First-principles data

α-cristobalite SiO2(101) with 4.9 single silanols per nm², band of the bend of OH bonded to Si (one mode per cell) at the reacting site before the step Mg-O-H* + Hf(NMe2)4 → Mg-O-Hf(NMe2)3* + HNMe2 (earlier: MgCp2 binds at O-H and loses Cp as CpH, then H2O replaces the grafted group's Cp with OH, releasing CpH), 1.6 nm² cell by DFT-PBEsol (remark: not checked against measurements; other bonds also changed, which the equation doesn't show; rough, from few k-points) -> integrated IR absorption intensity per cell, summed over both in-plane polarisations 48 km/mol